First-principles data

formula & space group & theory & spin splitting between the valence band edges [eV] & energy separation between the spin-up and spin-down conduction band minima [eV] \\
\hline
Mn3Cr3Sb2O16 & Cm, No. 8 & r²SCAN+U & 1.35 & 1.99 \\